Compound, Case, Functional, Remark, Result
a Si dangling bond (backed by three O) near the interface of SiO2 on the polar faces of 4H-SiC, "4.6 Å into the amorphous SiO2 from interface 1, the Si face, (0001), of 4H-SiC against SiO2, total charge 0, reaction: Si-Cl + H2O → Si-OH + HCl", HISS, one path at one site in one model; the bonds that change differ from those named; an end point may not be fully relaxed; not checked against measurements, E_TS − E_IS 1.41 eV
gas-phase electron-impact dissociative ionization PH2(NCO) + e⁻ → H⁺ + PH(NCO) + 2e⁻, -, CCSD(T)//ωB97X-D3(BJ), not checked against measurements, thermochemical threshold at 0 K 16.84 eV
the reaction cyclo[C(CH3)(NCH3)N(CH3)Si]* → SiN(C(CH3)(NCH3))(CH3)* on Ru(10-11), -, optB88-vdW//rev-vdW-DF2, not checked against measurements; a pose with a barely broken bond is lower, ΔE_rxn (species adsorbed separately) -0.40 eV
W(110) with one W atom 2.2 Å below the surface replaced by Sb, -, RPBE on rescaled rev-vdW-DF2 geometries, the same calculation in rev-vdW-DF2 missed its lab check on pure metals, "reaction energy of Sb-for-W substitution by SbH3 gas, with 3/2 H2(g) and solid W as by-products 1.40 eV; segregation energy ΔE_seg referenced to a like site 4.4 Å beneath the surface (negative values favour this site) 0.19 eV"